Calculated properties

r2SCAN gives an ordered alloy with Te substituting for 1 of 8 As atoms in GaAs (F-43m) (charge-neutral Ga8As7Te cell with F-43m symmetry, under [111] uniaxial tensile stress, remaining stresses zero) a Cauchy stress at 15% tensile strain of 10.2 GPa, a Cauchy stress at 16.2% tensile strain of 10.1 GPa and a Cauchy stress at 17.5% tensile strain of 9.64 GPa.
PBEsol predicts that BAs (F-43m) (uniaxial strain εzz, z ⊥ (100), εxx = εyy = εxy = 0) has a Cauchy stress at 18% tensile strain of 38.9 GPa, a Cauchy stress at 21% tensile strain of 43.0 GPa, a Cauchy stress at 24% tensile strain of 46.2 GPa, a Cauchy stress at 27% tensile strain of 48.2 GPa, a Cauchy stress at 30% tensile strain of 49.3 GPa and a Cauchy stress at 33% tensile strain of 49.6 GPa.
PBEsol gives NbAl3 (I4/mmm) (D022 structure, under a constant hydrostatic pressure of 4 GPa, in tension along [100], other stresses relaxed, stress and strain counted from the hydrostatic state) (remark: past the first instability in r2SCAN) a Cauchy stress at 15% tensile strain of 23.6 GPa, a Cauchy stress at 15.6% tensile strain of 22.9 GPa, a Cauchy stress at 16.2% tensile strain of 21.7 GPa and a Cauchy stress at 17.5% tensile strain of 2.86 GPa.
r2SCAN predicts that Ta (Im-3m) (stretched along [111], otherwise unconstrained) (remark: the structure may change to another form before the highest stress; past the first instability in r2SCAN) has a Cauchy stress at 20% tensile strain of 21.7 GPa.
RPBE gives CoSi (P213) (B20 structure, in tension along [111], other stresses relaxed) a Cauchy stress at 1% tensile strain of 2.85 GPa, a Cauchy stress at 2.5% tensile strain of 6.76 GPa, a Cauchy stress at 5% tensile strain of 12.3 GPa, a Cauchy stress at 7.5% tensile strain of 17.0 GPa, a Cauchy stress at 10% tensile strain of 20.5 GPa and a Cauchy stress at 12.5% tensile strain of 23.2 GPa.
PBEsol predicts that RuSi (Pm-3m) (uniaxial strain εzz, z ⊥ (111), εxx = εyy = εxy = 0) (remark: past the first instability in r2SCAN) has a Cauchy stress at 63% tensile strain of 35.4 GPa and a Cauchy stress at 66% tensile strain of 35.2 GPa.
PBEsol predicts that an ordered alloy with Sb substituting for 1 of 16 Ru atoms in Ru (P63/mmc) (charge-neutral Ru15Sb cell with P-6m2 symmetry, under [0001] uniaxial tensile stress, remaining stresses zero) has a Cauchy stress at 1% tensile strain of 4.96 GPa, a Cauchy stress at 2.5% tensile strain of 11.8 GPa, a Cauchy stress at 5% tensile strain of 21.8 GPa, a Cauchy stress at 7.5% tensile strain of 29.7 GPa, a Cauchy stress at 10% tensile strain of 34.7 GPa and a Cauchy stress at 11.2% tensile strain of 35.8 GPa.
RPBE predicts that VN (Fm-3m) (stretched along [111], otherwise unconstrained) (remark: in r2SCAN the structure is unstable, or nearly so, even before it's strained) has a Cauchy stress at 45% tensile strain of 98.7 GPa, a Cauchy stress at 47.5% tensile strain of 99.4 GPa, a Cauchy stress at 50% tensile strain of 99.6 GPa, a Cauchy stress at 52.5% tensile strain of 99.4 GPa, a Cauchy stress at 55% tensile strain of 98.6 GPa and a Cauchy stress at 57.5% tensile strain of 97.0 GPa.